Task: estimate the r2SCAN ΔSCF on r2SCAN+rVV10 geometries result for a C atom (bonded to H and 2 C; C-C 1.34 to 1.48 Å; one of 2 alike) of intact adsorbed aniline on bare Si(111), with adatoms and rest atoms (2×2) (adsorbed at a surface density of 0.65 × 10¹⁴ per cm²) (remark: the real surface's full reconstruction is left out; less sure, as electrons probably drifted into a level that the hole pulls down).
Answer: C 1s core ionization energy (relative to the vacuum level of the surface with no adsorbate, calibrated using one experimental peak) 288.84 eV

Task: estimate the ωB97M-V/SMD//B3LYP-D4 result for Si-H bond oxidation by H2O2 with HCl in aqueous solution, SiH(GeH3)2-H cluster model of SiGe (3 extra waters included explicitly, relative to the preassociated etchant at 1 M, single-step oxidation path) (remark: this method missed its lab check; probably too high, as this functional overestimates saddles with a long O-O bond).
Answer: largest free energy barrier at 25 °C measured from the reactants or any preceding minimum 141.9 kJ/mol and log10(k_Eyring/s⁻¹) per bond at 25 °C with 1 mol/L pre-associated etchant -12.1